DFT results

Task: estimate the DD-PBE0 on HSE06 geometries result for N on O's site next to interstitial H in rutile GeO2 [P42/mnm] (charge +1, spin 1/2, about Cs symmetry, nucleus: Ge with 5 O at 1.82 to 2.05 Å and 1 N at 1.90 Å, 1.9 Å from the atom with the most spin, mean of 2 alike).
Answer: nuclear quadrupole coupling constant C_Q of ⁷³Ge 40.6 MHz and site spin magnetisation (Voronoi-cell integration) -0.007 electrons